DFT results

orthorhombic PtSi$_{4}$ [Ccce] by SevenNet-l3i5 (machine-learned potential) => volume 16 Å3/atom
tetragonal KAlTe$_{2}$ [I4/mcm] by DFT (r2SCAN) => volume 33 Å3/atom
hexagonal dilithium disulfide (LiS) [P6$_{3}$/mmc], ε$_{biax}$ = +3% in the (0001) plane by vdW-DF3-opt1 => effective mass of electrons 0.58 m_0
monoclinic Hf$_{2}$InTe$_{4}$ [P2/m] by SG4 => density of states within about 0.2 eV of the Fermi energy 0.411 states/eV per atom
tetragonal Sc$_{4}$Ru$_{3}$Pd [P4/mmm] by DFT (LDA) => computed electronic band gap 0.0 eV
VWS2Se2 [P-3m1] by HSE06+D3(BJ) => computed electronic band gap 0.0 eV
rhombohedral RhAgF$_{6}$ [R$\bar{3}$] by SevenNet-0 (machine-learned potential) (remark: doubtful: it relaxed to a cell whose proportions differ from the given one's by over 8%) => Hill shear modulus 6.96 GPa, Young's modulus (Voigt–Reuss–Hill average) 17.83 GPa, C$_{11}$ 20.00 GPa, C$_{12}$ 5.29 GPa, C$_{13}$ 13.02 GPa, C$_{33}$ 27.18 GPa
orthorhombic TaMoRuRh$_{5}$ [Pmm2] by SevenNet-0 (machine-learned potential) => volume 15 Å3/atom